Computed values

formula	system	functional	remark	result
hexagonal 2H-MoS2 (P63/mmc) with Mo sites 2% occupied by Ta (3.7×10²⁰ dopants/cm³)	layered bulk, periodic dopants (q = 0), undoped r2SCAN+rVV10 cell, w/o SOC	r2SCAN on r2SCAN+rVV10 geometries	not checked against measurements	band velocity renormalization v/v_undoped at the Fermi surface (corrected for Brillouin-zone folding) 0.98; Bloch spectral weight of the unfolded band at the Fermi level E_F 88 %; Ta contribution to the band at the Fermi level 2.9 %; contribution of the replaced host atom to the band at the Fermi surface before doping 1.4 %
bulk InAs (F-43m) in which Mg substitutes for 6.25% of the In (N_Mg = 1.1×10²¹ cm⁻³)	neutral dopant repeated periodically, cell clamped at the dopant-free r2SCAN+rVV10 lattice, SO coupling ignored	HSE06 on r2SCAN geometries	not checked against measurements	band velocity renormalization v/v_undoped at the Fermi surface (corrected for Brillouin-zone folding) 0.96; Bloch spectral weight of the unfolded band at the Fermi level E_F 97 %; Mg contribution to the band at the Fermi level 0.6 %; contribution of the replaced host atom to the band at the Fermi surface before doping 1.7 %
SiGe (F-43m) with In on 3.7% of the Ge sites (8.7×10²⁰ cm⁻³)	ordered alloy, periodic array of neutral dopants, at the undoped r2SCAN lattice, no spin-orbit coupling	HSE06 on r2SCAN geometries	not checked against measurements	band velocity renormalization v/v_undoped at the Fermi surface (corrected for Brillouin-zone folding) 1; Bloch spectral weight of the unfolded band at the Fermi level E_F 78 %; In contribution to the band at the Fermi level 9.2 %; contribution of the replaced host atom to the band at the Fermi surface before doping 2.2 %
2H-WSe2 (P63/mmc) with Nb on 12.5% of the W sites (2.0×10²¹ cm⁻³)	bulk layered crystal, periodic array of neutral dopants, at the undoped r2SCAN+rVV10 lattice, no spin-orbit coupling	HSE06 on r2SCAN+rVV10 geometries	not checked against measurements	band velocity renormalization v/v_undoped at the Fermi surface (corrected for Brillouin-zone folding) 1.02; Bloch spectral weight of the unfolded band at the Fermi level E_F 89 %; Nb contribution to the band at the Fermi level 13 %; contribution of the replaced host atom to the band at the Fermi surface before doping 9.4 %
In2O3 (Ia-3) at a substitutional Lu doping level of 1.9×10²¹/cm³ (6.25% of In positions)	ordered array of neutral impurities, 6 nearest-neighbor O, pure host's r2SCAN lattice, local symmetry 2, spin-orbit coupling neglected	LAK on r2SCAN geometries	not checked against measurements; another form is close in energy, and other methods may prefer it	conduction band velocity renormalization v/v_undoped at the nominal Fermi level for one electron per dopant (corrected for Brillouin-zone folding) 0.99; unfolded conduction band (CB) weight at the Fermi level for an electron density equal to the dopant density 97 %; fraction of conduction-band weight on lutetium at the level one electron per dopant would fill to 1.4 %; contribution of the replaced host atom to the conduction band before doping, at the Fermi level for one electron per dopant 3.4 %
As-doped 3C-SiC (F-43m) with 3.12% of the Si sites substituted (1.5×10²¹ cm⁻³)	periodically repeated neutral dopants, lattice constants fixed at the undoped r2SCAN values, no SOC	r2SCAN meta-GGA	not checked against measurements	band velocity renormalization v/v_undoped at the Fermi surface (corrected for Brillouin-zone folding) 0.99; Bloch spectral weight of the unfolded band at the Fermi level E_F 99 %; As contribution to the band at the Fermi level 4.5 %; contribution of the replaced host atom to the band at the Fermi surface before doping 2.3 %
P63mc phase of ZnO incorporating 1.2×10²¹ Al atoms per cm³ in place of 2.78% of its Zn atoms	periodically repeated neutral dopants, lattice constants fixed at the undoped r2SCAN values, no SOC	TASK on r2SCAN geometries	not checked against measurements	band velocity renormalization v/v_undoped at the Fermi surface (corrected for Brillouin-zone folding) 1; Bloch spectral weight of the unfolded band at the Fermi level E_F 99 %; Al contribution to the band at the Fermi level 0.6 %; contribution of the replaced host atom to the band at the Fermi surface before doping 1.2 %
SnO2 (P42/mnm) with Ge on 2.08% of the Sn sites (5.7×10²⁰ cm⁻³)	periodic array of neutral dopants, at the undoped r2SCAN lattice, no spin-orbit coupling	LAK on r2SCAN geometries	not checked against measurements	conduction band velocity renormalization v/v_undoped at the nominal Fermi level for one electron per dopant (corrected for Brillouin-zone folding) 1; unfolded conduction band (CB) weight at the Fermi level for an electron density equal to the dopant density 99 %; fraction of conduction-band weight on germanium at the level one electron per dopant would fill to 1.4 %; contribution of the replaced host atom to the conduction band before doping, at the Fermi level for one electron per dopant 1.2 %